1. Li$_4$Ba$_3$As$_4$ in Immm, (110) face: r2SCAN+rVV10 surface energy per unit area 0.67 J m⁻²
2. Ti$_2$IrCuSn$_2$ in I$\bar{4}$2d, (110) face: r2SCAN surface energy per unit area 1.84 J m⁻²
3. CaAu2 in Imma, (010) surface: PBE surface energy per unit area 0.81 J m⁻²
4. Ca$_3$Co$_2$Al$_4$Si$_7$ in P$\bar{3}$m1, (11$\bar{2}$0) face, non-spin-polarized: r2SCAN surface energy per unit area 1.11 J m⁻²
5. CaCuAs in P4/nmm, (001) face: r2SCAN surface energy per unit area 0.52 J m⁻²
6. MgO in P63/mmc, (10-10) surface: r2SCAN surface energy per unit area 1.55 J m⁻² [expt.: MgO (phase not stated): surface energy 1.2 J/m² (single crystal, effective cleavage initiation energy, approximate mean, precracked and tested at 77 K, double-cantilever beam cleavage)]
7. ThPtSn in F-43m, (100) surface, another cut: r2SCAN+rVV10 (remark: may be polar) surface energy per unit area 1.58 J m⁻²
8. ZrMo$_3$ in Pm$\bar{3}$n, (210) face: r2SCAN surface energy per unit area 2.22 J m⁻²
9. K$_2$PdH$_4$ in I4/mmm, (301) face: r2SCAN+rVV10 surface energy per unit area 0.30 J m⁻²
10. Nb$_3$Ru$_2$CuSn$_3$ in Cc, (130) face: r2SCAN (remark: may be polar) surface energy per unit area 1.93 J m⁻²
11. Mn5Si3-type Y$_5$Si$_3$, (10$\bar{1}$1) face: PBE (remark: perhaps lowered by a distortion) surface energy per unit area 1.25 J m⁻²
12. Zr2TaNb in Immm, (011) surface: r2SCAN+rVV10 surface energy per unit area 1.94 J m⁻²